Computed values

the Hf-Rh-Cu compound HfRh<sub>2</sub>Cu (P4/mmm, No. 123) was studied in LAK, where its average DOS within approximately ±0.2 eV of the Fermi level equals 0.848 states/eV per atom and its mean Fermi speed equals 3.039 10⁵ m/s.

Sc2AuAl4Ge2 (I4/mmm) (on the lattice of Sc2NiAl4Ge2) was studied in PBEsol, where its average DOS within approximately ±0.2 eV of the Fermi level equals 0.376 states/eV per atom.

vanadium chromium phosphide (V<sub>2</sub>CrP<sub>6</sub>) (P6/mmm, No. 191) was studied in r²SCAN, where its average DOS within approximately ±0.2 eV of the Fermi level equals 0.900 states/eV per atom.

Within optB88-vdW, indium aluminum telluride (InAlTe<sub>2</sub>) (R-3m, No. 166) is found to have an average DOS within approximately ±0.2 eV of the Fermi level of 0.146 states/eV per atom, a Hill-averaged shear modulus G<sub>H</sub> of 18.40 GPa, a Hill-averaged Young's modulus of 47.33 GPa, a C<sub>11</sub> of 70.12 GPa, a C<sub>12</sub> of 28.97 GPa and a C<sub>13</sub> of 25.38 GPa.

Within BEEF-vdW, titanium tungsten tantalum carbide (TiW<sub>2</sub>TaC<sub>4</sub>) (P2/m, No. 10) is found to have an average DOS within approximately ±0.2 eV of the Fermi level of 0.365 states/eV per atom.

the La-Zn-Al compound LaZn<sub>3</sub>Al (I4mm, No. 107) (-1.6% [110] uniaxial strain) was studied in HSE06, where its average DOS within approximately ±0.2 eV of the Fermi level equals 0.314 states/eV per atom.

vanadium selenide (VSe) (P6<sub>3</sub>/mmc, No. 194) (under uniaxial strain of +2.4% in the [1-100] direction, other dimensions fixed) was studied in TM (remark: not the ground state), where its average DOS within approximately ±0.2 eV of the Fermi level equals 0.421 states/eV per atom, its mean Fermi speed equals 2.820 10⁵ m/s, its spin polarization near E<sub>F</sub> equals 14.95 % and its maximum atom-resolved spin moment equals 2.475 μB.

Zr5Mo2 (I4/mmm) was studied in vdW-DF-C09, where its average DOS within approximately ±0.2 eV of the Fermi level equals 1.179 states/eV per atom.

the Co-Ag-Ru compound Co<sub>4</sub>AgRu<sub>5</sub> (P4/mmm, No. 123) (+2% [100] uniaxial strain) was studied in vdW-DF-C09, where its average DOS within approximately ±0.2 eV of the Fermi level equals 1.294 states/eV per atom, its spin polarization near E<sub>F</sub> equals -7.84 % and its maximum atom-resolved spin moment equals 0.842 μB.

DyLi<sub>2</sub>Pb (No. 225) (on the lattice of DyPd2Pb) was studied in r²SCAN, where its average DOS within approximately ±0.2 eV of the Fermi level equals 1.877 states/eV per atom, its mean Fermi speed equals 0.699 10⁵ m/s, its spin polarization near E<sub>F</sub> equals -84.47 % and its maximum atom-resolved spin moment equals 4.362 μB.

the Cd-Al compound Cd<sub>5</sub>Al<sub>2</sub> (I4/mmm, No. 139) (at 2.5 GPa) was studied in r²SCAN, where its average DOS within approximately ±0.2 eV of the Fermi level equals 0.268 states/eV per atom.

Ba2RuPbS6 (P4/mmm) was studied in r²SCAN, where its average DOS within approximately ±0.2 eV of the Fermi level equals 0.405 states/eV per atom, its spin polarization near E<sub>F</sub> equals -50.20 % and its maximum atom-resolved spin moment equals 2.013 μB.

Within PBEsol, B2 PdAl (-0.5% [111] uniaxial strain) is found to have an average DOS within approximately ±0.2 eV of the Fermi level of 0.316 states/eV per atom, a mean Fermi speed of 10.42 10⁵ m/s, a total energy per atom referenced to zero strain of 0.350 meV per atom and a uniaxial stress (tension positive) of -1.199 GPa.

Within LDA, V4GaPb (P4/mmm) (on the lattice of V4GaGe) is found to have an average DOS within approximately ±0.2 eV of the Fermi level of 0.651 states/eV per atom.

Ta4FeCu3 (P4/mmm) (on the lattice of Zr4FeCu3) was studied in r²SCAN, where its average DOS within approximately ±0.2 eV of the Fermi level equals 0.829 states/eV per atom, its spin polarization near E<sub>F</sub> equals 18.52 %, its Hill-averaged shear modulus G<sub>H</sub> equals 16.57 GPa, its Hill-averaged Young's modulus equals 46.95 GPa, its C<sub>11</sub> equals 112.5 GPa and its C<sub>12</sub> equals 86.33 GPa.

MnFeSe<sub>2</sub>F<sub>2</sub> (Pm, No. 6) was studied in r2SCAN+rVV10, where its average DOS within approximately ±0.2 eV of the Fermi level equals 0.438 states/eV per atom, its spin polarization near E<sub>F</sub> equals -9.36 % and its maximum atom-resolved spin moment equals 4.110 μB.

Within PBEsol, VPbO2 (R-3m) is found to have an average DOS within approximately ±0.2 eV of the Fermi level of 0.992 states/eV per atom, a mean Fermi speed of 2.117 10⁵ m/s, a spin polarization near E<sub>F</sub> of 90.34 % and a maximum atom-resolved spin moment of 1.477 μB.

the Sc-Rh-In compound ScRh<sub>4</sub>In<sub>3</sub> (R-3m, No. 166) was studied in LDA, where its average DOS within approximately ±0.2 eV of the Fermi level equals 0.502 states/eV per atom.

the Sr-Co-Ni compound SrCoNi<sub>4</sub> (P-6m2, No. 187) was studied in OFR2, where its average DOS within approximately ±0.2 eV of the Fermi level equals 1.281 states/eV per atom, its spin polarization near E<sub>F</sub> equals -75.60 % and its maximum atom-resolved spin moment equals 1.791 μB.

strontium copper arsenide (SrCu<sub>6</sub>As<sub>2</sub>) (P4/mmm, No. 123) was studied in PBEsol, where its average DOS within approximately ±0.2 eV of the Fermi level equals 0.308 states/eV per atom.

Within r2SCAN+SOC, HfV<sub>3</sub>C<sub>3</sub>Si (R3m, No. 160) (using the HfTa<sub>3</sub>C<sub>3</sub>Si cell parameters) is found to have an average DOS within approximately ±0.2 eV of the Fermi level of 0.788 states/eV per atom.

the Eu-Pt-Au compound Eu<sub>6</sub>Pt<sub>2</sub>Au (P-31m, No. 162) was studied in r²SCAN, where its average DOS within approximately ±0.2 eV of the Fermi level equals 2.398 states/eV per atom, its spin polarization near E<sub>F</sub> equals 80.95 % and its maximum atom-resolved spin moment equals 6.542 μB.

Within PBEsol, Sr2Cu3O5 (Immm) (+0.75% shear strain between [010] and [001]) is found to have an average DOS within approximately ±0.2 eV of the Fermi level of 0.498 states/eV per atom, a total energy per atom referenced to zero strain of 0.153 meV per atom and a shearing stress (τ) of 0.524 GPa.

Within r²SCAN, Cd5Sn3 (P4/mmm) is found to have an average DOS within approximately ±0.2 eV of the Fermi level of 0.391 states/eV per atom.